Computed values

SnCuCa [Pnma], point defect In(Sn), 1 of 8 replaced by r2SCAN+SOC (remark: doubtful: it includes the strain energy of another functional's geometry) -> substitution energy 0.38 eV